First-principles data

We ran r2SCAN+rVV10 on the etch step (*O)3SiF + H2O(g) → (*O)2SiF(OH) + *OH (H2O breaking the Si-O back bond) on a-SiO$_{2}$ with 4.1 F atoms/nm² (at the Si that starts bonded to F at 1.56, O at 1.61, O at 1.62 and O at 1.64 Å, whose 1.62 Å bond breaks, 1.45 nm² cell) (remark: one patch of a glass that a learned potential made; one site of one small amorphous model; the surface is metastable, as it has a lower form) and found that its length of the newly formed Si–O bond in the product is 1.62 Å and its length of the newly formed O–H bond in the product is 0.97 Å.
We ran r2SCAN+rVV10 on the etch step (*N)(*O)2Si(OH) + H2O(g) → (*N)(*O)Si(OH)2 + *OH (H2O breaking the Si-O back bond, with a neighbouring group of the surface as the proton's relay) on amorphous Si$_{2}$N$_{2}$O with 1.7 × 10¹⁴ NH$_{2}$/cm², 3.4 × 10¹⁴ OH/cm² and 3.4 × 10¹⁴ NH/cm² (at the Si that starts bonded to O at 1.62, O at 1.63, O at 1.63 and N at 1.71 Å, whose 1.63 Å bond breaks, 1.18 nm² cell) (remark: its edge-sharing tetrahedra may be unusually reactive; one patch of a glass that a learned potential made; one site of one small amorphous model; the surface is metastable, as it has a lower form) and found that its length of the newly formed Si–O bond in the product is 1.65 Å, its product O–H bond length (shorter of the two newly formed bonds) is 0.97 Å and its equilibrium length of the longer new O-H bond in the product is 0.97 Å.
We ran r2SCAN+rVV10 on the reaction O-H* + SiH3(NiPr2) → O-SiH3* + HNiPr2 (first ligand exchange) on 4H-SiC(0001) saturated with OH, one on every outermost Si atom (0.98 nm² cell) (remark: on the hexagonally stacked one of this polytype's two terraces) and found that its Si-O bond length of the newly formed bond in the product is 1.62 Å.
When the reaction O-H* + Si2Cl6 → O-Si(SiCl3)Cl2* + HCl (first ligand exchange; SiCl3 = trichlorosilyl) on α-Al$_{2}$O$_{3}$(0001) after chlorination, with 5.1 terminal Cl/nm² and 5.1 bridging OH/nm² (1.37 nm² cell) is calculated with r2SCAN+rVV10, the length of the newly formed Si–O bond in the product is 1.63 Å.
We ran r2SCAN+rVV10 on the etch step (*Si)3Si(OH) + OH(g) → Si-O-Si, with the radical bridging the two atoms whose bond has parted (OH• breaking the Si-Si back bond) on Si(111) covered by 1 ML H (one per top Si atom) (1.15 nm² cell) (remark: its electronic state is in doubt) and found that its length of the newly formed Si-O bond in the product is 1.75 Å.